{"compound": "tetragonal Fe2Pt3V", "space_group": "P4/mmm", "method": "PET-OMat-S (machine-learned potential)", "elastic constant C44 [GPa]": 113.8, "Poisson's ratio (Hill average)": 0.287, "longitudinal speed of sound in a polycrystal [km/s]": 4.671, "transverse speed of sound in a polycrystal [km/s]": 2.554, "elastic Debye temperature [K]": 351.1}
{"compound": "trigonal NiP2Si", "space_group": "P3m1", "system": "(11-20)-oriented surface, 3.4 Å film", "method": "TASK", "density of states within about 0.2 eV of the Fermi level [states/eV per atom]": 0.575}
{"compound": "cubic PdRuV6", "space_group": "Pm-3", "system": "neutral Pd vacancy defect, 32-atom cell", "method": "r²SCAN+D3(BJ)", "density of states within about 0.4 eV of the Fermi level [states/eV per atom]": 0.970}
{"compound": "orthorhombic CaO3V", "space_group": "Pnma", "system": "(100)-oriented surface, 8.0 Å film", "method": "r²SCAN", "density of states within about 0.4 eV of the Fermi level [states/eV per atom]": 0.177, "spin polarisation near the Fermi level [%]": 97.80, "largest spin moment on one atom [μB]": 1.261}
{"compound": "Nb4WSe10", "space_group": "Cm", "system": "neutral Nb vacancy (site 4 of 4), 45-atom cell, from the pure elements", "method": "rVV10", "remark": "doubtful: it relaxed to a cell whose proportions differ from the given one's by over 8%", "defect formation energy [eV]": 4.07}
{"compound": "hexagonal AlC2Hf4Te", "space_group": "P-6m2", "system": "(11-20)-oriented surface, 6.7 Å film", "method": "r²SCAN", "density of states within about 0.2 eV of the Fermi level [states/eV per atom]": 0.562}
{"compound": "monoclinic CHf5N7Nb3", "space_group": "Pm", "system": "neutral C interstitial, 32-atom cell, from the pure elements", "method": "GGA-PBEsol", "defect formation energy [eV]": 5.00}
{"compound": "RbBeF3", "space_group": "P212121", "system": "neutral H interstitial, 40-atom cell", "method": "GGA-PBEsol", "net spin moment of the cell [μB]": 1}
{"compound": "monoclinic Ag2Ga2Zn3", "space_group": "C2/m", "system": "(100)-oriented surface, 4.3 Å film", "method": "r²SCAN+SOC", "remark": "doubtful", "density of states within about 0.2 eV of the Fermi level [states/eV per atom]": 0.411}
{"compound": "cubic LuO6Ra2Sb", "space_group": "Fm-3m", "system": "neutral O vacancy defect, 30-atom cell, from the pure elements", "method": "HSE", "remark": "doubtful: it includes the strain energy of another functional's geometry", "defect formation energy [eV]": 4.66}
{"compound": "monoclinic Be2Te3Zn", "space_group": "Cc", "method": "PBEsol+D3(BJ)", "remark": "doubtful: it includes the strain energy of another functional's geometry", "energy of formation [eV/atom]": -0.29}
{"compound": "SnGe2Se2Te", "space_group": "Cmc21", "system": "(110) surface, 11.4 Å film", "method": "SCAN", "computed smallest direct gap [eV]": 1.150}